RuSc2C2 [P4/mbm] | r²SCAN | atomic volume: 11.4 Å³/atom
C17H11Br2NO2 [P-1] | r2SCAN+rVV10 | atomic volume: 10.7 Å³/atom
Rb2AgTaSe4 [Fddd] | r2SCAN+rVV10 | atomic volume: 31.7 Å³/atom
BaLaTi2O6 [P4/mmm] | r2SCAN+U | atomic volume: 12.5 Å³/atom
Hf6C3O2N [C2/m] | r²SCAN | atomic volume: 12.2 Å³/atom
Sc5Te8 [C2/m] | r2SCAN+rVV10 | atomic volume: 30.1 Å³/atom
CrIn2MnO6 [P1] | r2SCAN+U | atomic volume: 11.2 Å³/atom
Zn3ScP3 [P63/mmc] | r²SCAN | atomic volume: 18.3 Å³/atom